Computed values

formula  space group  case  theory  remark  result
Ir3TaO8  #65  -  GGA-PBE  -  mean atomic volume 11.3 A^3/atom
niobium(IV) sulfide  -  nanosheet  MS2  -  work function 6.17 eV
Mo2Nb3WC3  #156  -  PET-OMat-S (machine-learned potential)  -  mean atomic volume 13.4 A^3/atom
zirconium(II) bromide  -  nanosheet  r²SCAN  -  ionization energy 4.55 eV
NaAu3Se2  P-3m1  -  GGA-PBE  -  lowest zone-center optical phonon frequency (negative if imaginary) -38.69 cm-1
BiSb3Se6  -  nanosheet  GLLB-SC  -  electron band mass 0.14 m_0
CuBiSCl2  Cmcm  -  r²SCAN  doubtful  direction-averaged hole mass mh (harmonic mean) 1.161 m_0
B2NP  #156  -  GGA-PBE  -  lowest zone-center optical phonon frequency (negative if imaginary) 274.5 cm-1